According to r2SCAN+rVV10 shifted to the HSE06 gap, Nb3Br8 (space group P-3m1) has a n_⊥c (λ = 589 nm) of 2.38 and a n (E ∥ c, λ = 589 nm) of 2.43.